Computed values

r2SCAN+U predicts that Fe(SO4)2 (space group P1) has a saturation magnetization of 0.053 T.
DFT (r2SCAN) gives orthorhombic In<sub>2</sub>Sr<sub>3</sub>GeSi (space group Imm2) a real part ε<sub>1</sub> of the complex permittivity for 633 nm light of 9.7 and a dielectric loss factor ε″ at 633 nm wavelength of 13.
DFT (r2SCAN) predicts that tetragonal Ta<sub>5</sub>Ge<sub>3</sub> (space group I4/mcm) has an unscreened Drude plasma energy of 2.55 eV, a lowest principal unscreened plasma frequency of 2.32 eV, a lowest plasmon excitation energy of 21.66 eV, a solar absorptivity of the opaque material of 45 %, a T<sub>lum</sub> (film thickness 10 nm) of 20 % and a spectral extent of optical hyperbolicity of 0.00 eV.
DFT (r2SCAN) gives monoclinic NbAlBaO<sub>5</sub> (space group C2/c) (remark: elastically unstable) an elastic constant C<sub>44</sub> of -15.2 GPa, an elastic constant C<sub>55</sub> of 94.9 GPa, an elastic constant C<sub>66</sub> of 58.6 GPa, an elastic constant C<sub>15</sub> of 65.7 GPa, an elastic constant C<sub>25</sub> of 12.2 GPa and an elastic constant C<sub>35</sub> of -22.8 GPa.
DFT (r2SCAN) gives UFe8Al4 (space group I4/mmm) a spectral extent of optical hyperbolicity of 0.00 eV and an average interband ε₂ between 800 and 2500 nm of 54.
r2SCAN+rVV10 gives trigonal WV<sub>2</sub>Se<sub>4</sub>S<sub>2</sub> (space group P3m1) an electron DOS mass m<sub>de</sub> of 4.6 m₀, an electron effective density of states (Nc) at room temperature of 2.5e+20 per cm³, a spacing of the two lowest conduction bands in the spin channel of the CBM of 0.51 eV, a separation between the spin-up and spin-down conduction band minima of 0.01 eV, a m<sub>h</sub> of 1.4 m₀ and a DOS effective mass m*<sub>DOS</sub> (holes) of 0.95 m₀.
r2SCAN+rVV10 predicts that beta-AlLiH<sub>4</sub> has a lithium electric field gradient (V<sub>zz</sub>) of 0.011 ×10²¹ V/m², a Li quadrupolar asymmetry parameter η<sub>Q</sub> of 0.02, a magnitude of e²qQ/h at the Li site of 0.011 MHz, a Li NQR frequency ν<sub>NQR</sub> (highest line) of 0.006 MHz, an aluminum electric field gradient (V<sub>zz</sub>) of 1.67 ×10²¹ V/m² and an Al quadrupolar asymmetry parameter η<sub>Q</sub> of 0.00.
r2SCAN+rVV10 predicts that Ca3Ac2UAs6 (space group C2/m) has a hull distance of 84 meV atom⁻¹, a cohesive energy E<sub>c</sub> of 4.61 eV/atom, a calculated density of 6.21 g/cm3 and a formation energy with SOC of -1.402 eV/atom.